Computed values

V1 W2, (001) surface slab, approx. thickness: 13 Å, orientation: {110} (parent cubic basis), substitution: Cr for outermost W by DFT-PBEsol -> calculated band gap 0.00 eV
scandium orthoaluminate (space group R32, rhombohedral) by DFT-PBE (remark: doubtful) -> mean electron mass 1.88 electron masses
CuSnO2 (space group P4mm), sheet, 3 layers by PBE+D3(BJ) (remark: doubtful) -> density of states within about 0.2 eV of the Fermi level 0.348 states/eV per atom
ordered TaSn₀.₅Ge₀.₅O₄ (space group I4̄, tetragonal) by DFT-PBE -> energy of formation -2.10 eV per atom
ordered Zr₀.₅Ti₀.₅N (space group R3̄m, rhombohedral), (101̄0) surface plane, 4.5 Å thin film by PET-MAD-S 1.6 (machine-learned potential) -> surface energy 2.77 J/m²
titanium(IV) oxide (space group P4₂/nmc, tetragonal) by DFT-PBE (remark: doubtful) -> lattice constant c 5.342 Å
Al4 Cu1 Ru1 (space group I422, tetragonal) by DFT-PBEsol -> volume 15.0 Å³ per atom
Br2 Cs1 I4 Rb1 Sn1 (space group I4̄m2, tetragonal) by DFT-PBEsol -> energy of formation -1.21 eV per atom